Compound & Space group & System & Method & Remark & Result \\
\hline
gas-phase reaction SeHPh → Se + C6H6 & - & - & ωB97M-V//PBE0-D3(BJ) & not checked against measurements & reaction enthalpy at 298 K 147.2 kJ/mol; Gibbs energy of reaction at 298 K and 1 bar 118 kJ/mol; Gibbs energy of reaction at 500 K and 1 bar 98 kJ/mol; Gibbs energy of reaction at 700 K and 1 bar 78 kJ/mol \\
Si2H6* → SiH3SiH2* + H* on the Si-terminated tetragonal MoSi2(112) surface & - & - & rev-vdW-DF2 & not checked against measurements & reaction energy (each species adsorbed separately) -1.16 eV \\
an isolated pair of neutral Ba and Ir atoms & - & lowest electronic state found, spin-unrestricted & scalar-relativistic Hartree-Fock & unlike r2SCAN's & net number of unpaired spins (0.9 Å apart) 3 \\
amorphous ternary oxide containing indium and zinc in a mole ratio of 1 to 1 & - & O atom (bonded to 3 In and 1 Zn; 3.03 Å from the defect) at interstitial H (charge -1; as a hydroxyl; nearest metals In at 2.3 Å, In at 2.7 Å, Zn at 2.8 Å, In at 2.8 Å and Zn at 3.0 Å) & r2SCAN & not checked against measurements; a learned potential made the glass; it may ionize in a larger cell; metals trap two of the electrons, and in HSE06 such forms are almost never as stable as charge +1; includes a lasting rearrangement of the glass; without the cell's charged background, about 0.2 eV higher per unit of positive charge; with the core hole its sign may differ & initial-state O 1s binding-energy shift (relative to its element's mean in the defect-free film) 0.41 eV; initial-state O 1s binding-energy shift (relative to the same atom without the defect) 0.13 eV \\
amorphous indium gallium zinc oxide with an atomic ratio of In:Ga:Zn = 5:1:6 & - & In atom (bonded to 5 O at 2.04 to 2.20 Å), defect-free, quenched sample 4 & LAK on r²SCAN geometries & such values missed their lab check, which had only other elements; a learned potential made the glass & quadrupole coupling C_Q of ¹¹⁵In -142 MHz \\
diamond cubic elemental silicon & - & silver at a substitutional site, charge -2, spin 1/2, about C1 symmetry, nucleus: Si with 3 Si at 2.31 to 2.36 Å and 1 Ag at 2.40 Å, 3.79 Å from the atom with the most spin & HSE06 & - & net spin on the atom (in its Voronoi cell) 0.141 electrons; net s spin on the atom (in its PAW sphere) 0.012 electrons; net p spin on the atom (in its PAW sphere) 0.051 electrons; net d spin on the atom (in its PAW sphere) 0.001 electrons \\
gas-phase EI fragmentation pathway HfCl(OH) + e⁻ → Hf(OH) + Cl⁺ + 2e⁻ & - & - & r²SCAN-D4//ωB97X-D3(BJ) & not checked against measurements; the spin-orbit correction may lower a closed shell slightly too much & thermochemical threshold energy at 0 K 18.30 eV \\
CuCl2(001) & - & reaction Cu(OCH3)* + Cl* + CH3OH(g) → Cu(OCH3)2* + HCl(g) at a top Cu atom (originally bonded to 4 Cl), 1.67 nm² cell & rev-vdW-DF2//r²SCAN+rVV10 & not checked against measurements; a lower magnetic state may exist; a state may be metastable; its electronic state is in doubt & reaction energy of the ligand's uptake 0.46 eV \\
clean NiSi(010) (Pnma setting, b the shortest axis) & - & O atom (in OH; bonded to H, and to Si of the surface) of reacted CF3COOH (split into OH (on Si) and C2F3O (on Ni and Si)), coverage 0.89 per nm² & PBEsol ΔSCF on r²SCAN+rVV10 geometries & its lab check passed, but had no case like this; the thin slab distorts; the surface is metastable, as it has a lower form; other products may be lower & core-level O 1s binding energy (from the Fermi level, calibrated to one measured line) 531.32 eV \\
wurtzite GaN doped with Si (6.25% of cation sites), charge-compensated by cation vacancies (2.08% of cation sites) & - & stress-free, one quasi-random Ga44Si3N48 cell & LDA & not checked against measurements & longitudinal sound speed along c at open circuit 8.18 km/s \\
gaseous SnMeF2 & - & name: difluoro(methyl)tin & binary-encounter-Bethe (BEB) theory on Hartree-Fock orbitals with an ωB97M-V threshold & not checked against measurements & electron-impact ionization rate coefficient (Maxwellian electrons, kT = 2 eV) 1.3e-16 m³/s; electron-impact ionization rate coefficient (Maxwellian electrons, kT = 3 eV) 1e-15 m³/s; electron-impact ionization rate coefficient (Maxwellian electrons, kT = 5 eV) 7.4e-15 m³/s; electron-impact ionization rate coefficient (Maxwellian electrons, kT = 10 eV) 4.4e-14 m³/s \\
gas-phase abstraction Ta((CH3)3CN)(N(CH3)2)3 + H → Ta((CH3)3CN)(CH3NCH2)(N(CH3)2)2 + H2 & - & - & transition-state theory with Eckart tunneling on ωB97M-V//ωB97X-D3(BJ) & not checked against measurements & log10 of the rate constant in cm³ molecule⁻¹ s⁻¹ (100 °C, high-pressure limit) -12.5; log10 of the rate constant in cm³ molecule⁻¹ s⁻¹ (200 °C, high-pressure limit) -12.0; log10 of the rate constant in cm³ molecule⁻¹ s⁻¹ (300 °C, high-pressure limit) -11.7; log10 of the rate constant in cm³ molecule⁻¹ s⁻¹ (400 °C, high-pressure limit) -11.4 \\
amorphous HfO2 and amorphous SiO2 between TiN(001) electrodes with 1.7 more O per nm² & - & Ti atom (bonded to 5 N at 2.00 to 2.14 Å and 1 H at 2.22 Å; bonded to the added H; in the electrode's outer plane against the amorphous HfO2) at H on O's site (2.1 Å into the amorphous HfO2 from the electrode's outer plane) in a stack & LAK ΔSCF on r²SCAN geometries & atoms' shifts narrowly missed their lab check; one small model of the interface & core-level Ti 2p binding-energy shift (relative to the same atom without the defect) -0.32 eV \\
Ru(0001) with a quarter monolayer of atomic oxygen adsorbed at hcp hollows in a (2×2) arrangement & - & N atom (bonded to N, and to Ru of the surface) of intact adsorbed N2O, coverage 0.99 per nm² & PBEsol ΔSCF on r²SCAN+rVV10 geometries & not checked against measurements; at best metastable, as a reacted form is lower & core-level N 1s binding-energy shift (relative to N bonded to N in gaseous N2O, after adding the adsorbate-free surface's work function) -2.70 eV \\
4H-carborundum & - & platinum-on-carbon substitution, 4H polytype, quasi-cubic (k) C site, neutral, 1e20 defects/cm³ & PBEsol (partly with r²SCAN force constants) + T-matrix and Boltzmann transport & the same calculation in r2SCAN missed its lab check; from a small supercell, whose images affect the defect strongly & mean phonon-defect scattering rate (2 THz) 12 ns⁻¹; mean phonon-defect scattering rate (3 THz) 1100 ns⁻¹; mean phonon-defect scattering rate (4 THz) 140 ns⁻¹; mean phonon-defect scattering rate (6 THz) 78 ns⁻¹; mean phonon-defect scattering rate (8 THz) 120 ns⁻¹; mean phonon-defect scattering rate (12 THz) 150 ns⁻¹ \\
model SiOCH: methylated a-SiO2, 2.8 Si-CH3 nm⁻², 1.4 OH nm⁻² & - & SiH2I2 adsorbed, 1.45 nm² cell, gas at 10 Pa & transition-state theory on optB88-vdW//r²SCAN+rVV10 & not checked against measurements; one patch of a glass that a learned potential made; the slab may have a lower form & log10 of the equilibrium fractional coverage by the intact molecule, ignoring reactions (250 °C) -6.4 \\
a free-standing (100) film of 8 cation layers cut from anatase (I41/amd) TiO2 & - & 2×1 cell, with 4 H2O taken up on each face per 72 Å² cell & LDA on r²SCAN+rVV10 geometries & the same calculation in r2SCAN+rVV10 missed its lab check & surface energy (mean of both faces, relative to the crystal and free H2O at 0 K) -0.25 J/m2; energy change from the bare film (per H2O taken up, negative if favorable) -1.299 eV \\
amorphous In-Ga-Zn oxide (In:Ga:Zn = 5:1:3) & - & O atom (bonded to 2 In and 2 Zn; 3.29 Å from the defect) at an O vacancy (charge +2; the missing O was bonded to 3 In and 1 Ga; nearest metals In at 2.3 Å, In at 2.3 Å, Ga at 2.5 Å, In at 2.6 Å and In at 3.4 Å) & r2SCAN & not checked against measurements; a learned potential made the glass; without the cell's charged background, about 0.2 eV higher per unit of positive charge; with the core hole its sign may differ & initial-state O 1s binding-energy shift (relative to its element's mean in the defect-free film) -0.03 eV; initial-state O 1s binding-energy shift (relative to the same atom without the defect) 0.16 eV \\
the gas-phase reaction MoF6 + Si(OH)(NH2)3 → Mo(OSi(NH2)3)F5 + HF & - & second reactant: a molecular model of a silanol on nitride; surface modeled: silicon nitride & ωB97X-D3(BJ) & - & Mo-O distance (new bond in the first product) 1.77 Å; Mo-O Mayer bond order (new bond in the first product) 1.20; Hirshfeld charge on the Mo in the first product 1.10 e; H-F distance (new bond in the second product) 0.93 Å; H-F Mayer bond order (new bond in the second product) 0.97 \\
CaZrO3 (perovskite) & - & stress-free, space group Pnma, pseudocubic axes a ≤ b ≤ c, single domain at 0 K and fixed strain & PBEsol & - & static permittivity along a 56.7; static permittivity along b 31.6; static permittivity along c 31.6 \\
gas-phase DEA channel SiF(NH2) + e⁻ → SiF + NH2⁻ & - & - & PBE0-D3(BJ)//ωB97X-D3(BJ) & not checked against measurements & thermochemical threshold energy at 0 K 3.97 eV \\
amorphous In-Ga-Zn oxide (In:Ga:Zn = 1:1:2) & - & H atom (neighbours Zn at 1.61 Å (which has 3 O), Ga at 1.73 Å (4 O); nearest O at 2.61 and 2.68 Å) at an O vacancy holding one H (charge -1; as H on metal; the missing O was bonded to 1 In, 1 Ga and 2 Zn; nearest metals Zn at 2.1 Å, In at 2.3 Å, Zn at 2.3 Å, Ga at 2.5 Å and Ga at 3.4 Å) & LAK on r²SCAN geometries & such values missed their lab check, which had only other elements; a learned potential made the glass; metals trap two of the electrons, and in HSE06 such forms are almost never as stable as charge +1; includes a lasting rearrangement of the glass & quadrupole coupling C_Q of ²H 0.082 MHz; field-gradient asymmetry η 0.27 \\
B-diniobium pentoxide & - & tantalum-on-niobium substitution, with the pure elements as reservoirs & HSE06 & a hybrid suits this metal reservoir poorly; not checked against measurements & formation energy with Fermi level in mid gap -0.67 eV; most stable charge with Fermi level in mid gap 0.00 e; formation energy with Fermi level at valence band top (charge 0) -0.67 eV \\
clean (110)-oriented RuAl surface & - & C atom (bonded to F, and to 2 Ru of the surface) of intact adsorbed CF, coverage 1.00 per nm² & r²SCAN ΔSCF on r²SCAN+rVV10 geometries & its lab check passed, but had no case like this; at best metastable, as a reacted form is lower & core-level C 1s binding energy (from the Fermi level, calibrated to one measured line) 285.49 eV \\
Ti-N bond breaking by aqueous H2SO4 etchant on surface-oxidized Ti nitride (surface cluster model Ti(OH)3-NHTi(OH)3) & - & 3 further explicit waters, etchant at 1 mol/L, its parts already together, a path on which the metal first binds the new group & ωB97M-V/SMD//B3LYP-D4 & this method missed its lab check; rough, as its top isn't a saddle; the metal has fewer neighbors than in many solids, so may react far more easily than its film; the metal may hold too few waters; ωB97M-V's barriers on metals are below measured ones; forms with a further bridge, which can be much lower, were left out & gas-phase electronic part of the Gibbs energy barrier at 25 °C 84.9 kJ/mol; continuum solvation part of the Gibbs energy barrier at 25 °C -30.9 kJ/mol; zero-point part of the Gibbs energy barrier at 25 °C -8.3 kJ/mol; thermal enthalpy part of the Gibbs energy barrier at 25 °C 3.6 kJ/mol; entropic (-TΔS) part of the Gibbs energy barrier at 25 °C -8.6 kJ/mol \\
beta-Si3N4 & P63/m & Ti on Si's site next to a vacancy of N, charge -3, spin 1, on the N site with 3 Si at a mean 1.74 Å, about Cs symmetry, nucleus: Si with 3 N at 1.79 to 1.84 Å and 1 Ti at 2.48 Å, 2.48 Å from the atom with the most spin, mean of 2 alike & r²SCAN on HSE06 geometries & the ground state is unsure & net spin on the atom (in its Voronoi cell) 0.114 electrons \\
the gas-phase dissociative ionization e⁻ + S(OH)(OiPr) → S(OH) + OiPr⁺ (rearranged) + 2 e⁻ & - & - & PBE0-D3(BJ)//ωB97X-D3(BJ) & not checked against measurements & thermochemical threshold energy at 0 K 8.33 eV \\
H abstraction from CH3OH* to give CH3O* and H* on Mo(110) bearing 1.7 PhEt per nm² & - & 1.75 nm² cell, PhEt: ethylbenzene & harmonic transition-state theory on optB88-vdW//rev-vdW-DF2 & the same calculation in rev-vdW-DF2 missed its lab check on clean surfaces' barriers; the search may have missed a lower arrangement of the layer & log10 of the forward rate constant in s⁻¹ (200 °C) 12.3; log10 of the forward rate constant in s⁻¹ (300 °C) 12.4; log10 of the forward rate constant in s⁻¹ (400 °C) 12.4; log10 of the backward rate constant in s⁻¹ (300 °C, per site at unit coverages) -1.7 \\
parallel bilayer of boron phosphide on WS2 in AbA Ca stacking & - & sites lettered from the bottom, anions in capitals, strained to a common lattice & rev-vdW-DF2 with spin-orbit coupling & not checked against measurements & valence band maximum relative to the vacuum above (at K) -5.269 eV; share of the valence band maximum on layer 1 from the bottom 21 %; share of the valence band maximum on layer 2 from the bottom 79 %; conduction band minimum relative to the vacuum above (at K) -4.360 eV; share of the conduction band minimum on layer 1 from the bottom 6 %; share of the conduction band minimum on layer 2 from the bottom 94 % \\
zincblende zinc telluride & - & interstitial tungsten & r²SCAN+rVV10 & the spin is unsure; a lower state may be missing & local moment on the W atom (charge +1, in its PAW sphere) 0.80 μB \\
CH2CHCH2/CoSi(100) with mixed Co/Si termination & - & - & rev-vdW-DF2 & this method missed its lab check & formation energy (against CH4(g) and H2(g)) 1.83 eV \\
Si0.5Ge0.5(100)(2×1) with one F per dimer atom & - & etch step (*Ge)SiF3 + H(g) → *Ge• + SiHF3(g) (H• breaking the last Si-Ge back bond, from the Si side; once the site has reacted with 2 F2), at a site where one Si atom starts bonded to F at 1.56, F at 1.59, F at 1.59, Ge at 2.36 Å, 1.22 nm² cell & HSE06-D3(BJ)//r²SCAN+rVV10 & this method missed its lab check on barriers; its electronic state is in doubt; no saddle was found; one random arrangement of the alloy; semilocal DFT tends to lower or remove radicals' barriers; the barrier from the intact adsorbed state is unknown & overall barrier (largest rise from any state to a later one, desorption included) 0.53 eV \\